We ran DFT-PBEsol on a carbon-for-boron substitution paired with a beryllium-for-boron substitution in h-BN in P6_3/mmc (experimental lattice parameters, charge state -1, Cs symmetry) and found that its mean separation of the defect's carbon atom from 2 neighbouring nitrogen atoms is 1.377 Å.